{"formula": "ZrVGe (zirconium vanadium germanide)", "sg": "I4/mmm", "xc": "DFT (r2SCAN)", "formation energy [eV per atom]": -0.74}
{"formula": "Ta2VCAs", "sg": "Cmcm", "xc": "DFT (r2SCAN)", "volume [Å³ per atom]": 13.8}